Q: What does r²SCAN give for Y10Rh3Pd27 [I4, tetragonal]?
A: The formation enthalpy is -0.82 eV/atom.